Simulation summary

compound	space group	functional	remark	energy of mixing from In5As3Sb2 and Al5As3Sb2 in the Cm structure [meV/atom]
ordered Al₀.₈In₀.₂As₀.₆Sb₀.₄	Cm	PBE+D3(BJ)	doubtful: it includes the strain energy of another functional's geometry	8.407